{"compound": "CsSn2F5", "space_group": "I4/mmm", "method": "rev-vdW-DF2", "electron band mass [m_e]": 0.42}
{"compound": "BeCdZn₂S₄", "space_group": "I-42m, No. 121", "method": "PBEsol", "electron band mass [m_e]": 0.20}
{"compound": "CaV2PdO8", "space_group": "P-3", "method": "r²SCAN+D3(BJ)-ATM", "electron band mass [m_e]": 2.60}
{"compound": "ordered Sn₀.₅Ge₀.₅S₀.₂₅Te₀.₇₅", "space_group": "Pm, No. 6", "method": "r²SCAN+rVV10", "electron band mass [m_e]": 0.20}